Within r2SCAN, a Pt-on-Zn substitution in wolframite-type zinc tungstate (1/4 substitution) is found to have a substitution energy of 4.7 eV. Within r²SCAN+D3(BJ), the (001) surface of Ca2RhF8 [C2/m] (8.5 Å film) is found to have an electron affinity of 6.1 eV. Within vdW-DF2, the (100) surface of KBa₂BiO₅ [Immm, orthorhombic] (d_slab = 8.6 Å) is found to have an electron affinity of 2.5 eV. The (110) surface of Ti₅Pd₃ [P4/mmm, tetragonal] (d_slab = 8.2 Å) was studied in vdW-DF2, where its density of states within about 0.2 eV of the Fermi level equals 1.323 states/eV per atom. Within r²SCAN+rVV10, neutral antisite Pb on the Te sublattice (site 1 of 2) in Pb₃CdSeTe₃ [Pmmm, orthorhombic] (relative to the pure elements, supercell of 32 atoms) (remark: doubtful) is found to have a formation energy of 2.0 eV. Zr₂Ti₃NbN₆ [Pm, monoclinic] was studied in OFR2, where its density of states within about 0.4 eV of the Fermi level equals 0.400 states/eV per atom. YSc6Se8 [I4/mmm] was studied in r2SCAN, where its lattice constant a equals 7.739 Å and its lattice constant c equals 10.92 Å. A neutral Cu interstitial in HgZn7S8 [Cm] (32-atom cell, from the pure elements) was studied in PBEsol, where its formation energy equals 2.1 eV.